DFT results

Q: What does r²SCAN give for Rb3NbO4 (I-42m)?
A: The formation energy per atom is -2.4 eV/atom.

Q: What does SCAN give for Ni2PtFeMn2 (P3m1, No. 156)?
A: The N(E) within ~0.2 eV of EF is 0.612 states/eV per atom, the spin polarization around the Fermi energy is -52.48 % and the largest local spin magnetic moment μ_spin is 3.811 μB.

Task: estimate the GGA-PBEsol result for Al3Ru2 (I4/mmm, No. 139) (at p = 7.5 GPa).
Answer: mean atomic volume 13 Å3/atom

Task: estimate the SCAN+rVV10 result for Pt3Sc2Mg2 (R-3m, No. 166) (biaxial ε∥ = +1.5%, (0001) plane).
Answer: N(E) within ~0.2 eV of EF 0.534 states/eV per atom, energy relative to the unstrained structure 5.059 meV per atom and average of the two in-plane principal stresses (tension taken as positive) 3.264 GPa